Calculated properties

Within r²SCAN, wurtz-stannite AgCd₂GaS₄ is found to have a ρ of 4.70 g/cm^3, an energy relative to competing phases of -1 meV/atom and an E_coh per atom of 3.17 eV/atom. As measured, it has a density of 4.726 g/cm³ (orthorhombic, X-ray density). Na₅Hg₂ (C2/c) was studied in r²SCAN, where its ρ equals 4.13 g/cm^3, its energy relative to competing phases equals 12 meV/atom, its E_coh per atom equals 1.06 eV/atom and its D(EF) equals 0.38 per eV per atom. Within r²SCAN, Pd₁₈BTe₂₄ (Cm) (non-spin-polarized) is found to have a ρ of 8.25 g/cm^3, an E_coh per atom of 3.41 eV/atom and a D(EF) of 0.475 per eV per atom. Within r2SCAN+U+rVV10, PbNi(BO₃)₂ (R3̄) is found to have a ρ of 6.42 g/cm^3 and an energy relative to competing phases of -7 meV/atom. CaCdSiSe4 (Ama2) was studied in r2SCAN+rVV10, where its ρ equals 4.63 g/cm^3, its energy relative to competing phases equals 16 meV/atom and its E_coh per atom equals 3.81 eV/atom. AuAl₃₁Bi₁₆Sb₁₆ (C2) was studied in r2SCAN+rVV10, where its ρ equals 5.38 g/cm^3, its energy relative to competing phases equals 61 meV/atom, its E_coh per atom equals 3.29 eV/atom and its D(EF) equals 0.22 per eV per atom. Within r2SCAN+U, BaSr₃Ca₄Co₄(PO₄)₈ (P1) is found to have a ρ of 3.89 g/cm^3 and an energy relative to competing phases of 21 meV/atom. Within r²SCAN, Ca₅Ga₂As₆ (Pbam) is found to have a ρ of 4.23 g/cm^3, an energy relative to competing phases of -16 meV/atom and an E_coh per atom of 3.69 eV/atom. In the lab, it shows a density of 4.218 g/cm³ (orthorhombic, X-ray density). Within r²SCAN, ThHf₂N₄ (Cmcm) is found to have a ρ of 11.52 g/cm^3, an energy relative to competing phases of -40 meV/atom and an E_coh per atom of 7.30 eV/atom. Within r²SCAN, Cu₃VSe₃S (R3m) is found to have a ρ of 5.02 g/cm^3, an energy relative to competing phases of -1 meV/atom and an E_coh per atom of 3.97 eV/atom. Within r2SCANh, Cu₁₆Hg₇SnGe₈S₃₂ (Cm) is found to have a ρ of 5.38 g/cm^3 and an energy relative to competing phases of 14 meV/atom. LaRu₂GeN (Cmcm) was studied in r²SCAN, where its ρ equals 8.72 g/cm^3, its energy relative to competing phases equals 16 meV/atom, its E_coh per atom equals 5.75 eV/atom and its D(EF) equals 0.46 per eV per atom. Within r²SCAN, Na₂AuSb (Cmcm) is found to have a ρ of 5.94 g/cm^3, an energy relative to competing phases of -51 meV/atom and an E_coh per atom of 2.57 eV/atom. manganese tetraboride (MnB₄) (Pnnm) (non-spin-polarized) was studied in r²SCAN, where its ρ equals 4.55 g/cm^3, its E_coh per atom equals 5.81 eV/atom and its D(EF) equals 0.411 per eV per atom. Experiment gives MnB4 (monoclinic) a density of 4.45 g/cm³ (theoretical density from lattice). Within r²SCAN, Y₂Ni₂Ga (Immm) is found to have a ρ of 6.60 g/cm^3, an energy relative to competing phases of -10 meV/atom, an E_coh per atom of 4.63 eV/atom and a D(EF) of 0.57 per eV per atom. Within r²SCAN, Ta₄₈S₂₄Cl (P1̄) (non-spin-polarized) is found to have a ρ of 12.16 g/cm^3, an E_coh per atom of 6.86 eV/atom and a D(EF) of 0.318 per eV per atom. Cd₂Si₂SbAs₃ (C2) was studied in r2SCAN+rVV10, where its ρ equals 5.18 g/cm^3, its energy relative to competing phases equals 35 meV/atom and its E_coh per atom equals 3.15 eV/atom. LiSi₂N₃ (Cmc2₁) was studied in r²SCAN, where its ρ equals 3.00 g/cm^3, its energy relative to competing phases equals -108 meV/atom and its E_coh per atom equals 5.54 eV/atom. Within r²SCAN, Sc₅Pt₃ (P6₃/mcm) is found to have a ρ of 8.67 g/cm^3, an energy relative to competing phases of 29 meV/atom, an E_coh per atom of 5.73 eV/atom and a D(EF) of 0.91 per eV per atom. Zr3N (R-3c) was studied in r²SCAN, where its ρ equals 6.55 g/cm^3, its E_coh per atom equals 6.49 eV/atom and its D(EF) equals 0.78 per eV per atom. La2Ni3IrSn4 (P4mm) was studied in r²SCAN, where its ρ equals 8.94 g/cm^3, its energy relative to competing phases equals 17 meV/atom, its E_coh per atom equals 4.79 eV/atom and its D(EF) equals 0.60 per eV per atom. WHg7As16 (P1) was studied in r²SCAN, where its ρ equals 7.16 g/cm^3, its energy relative to competing phases equals 179 meV/atom, its E_coh per atom equals 2.21 eV/atom and its D(EF) equals 0.19 per eV per atom. Sr₂La₂O₅ (Cmcm) was studied in GGA-PBEsol, where its ρ equals 5.76 g/cm^3 and its energy relative to competing phases equals 57 meV/atom. Within r2SCAN+rVV10, La₂Ni₂I (C2/m) is found to have a ρ of 6.70 g/cm^3, an energy relative to competing phases of -64 meV/atom, an E_coh per atom of 4.72 eV/atom and a D(EF) of 0.57 per eV per atom.